Calculated properties

When CHCCHC adsorbed on Ru(0001) precovered with 3.9 O per nm² (1.02 nm² cell) is calculated with rev-vdW-DF2, the shortest bond from adsorbate C to surface Ru is 1.98 Å, the longest C-C bond length within the adsorbate is 1.44 Å and the C-H bond length within the adsorbate is 1.09 Å.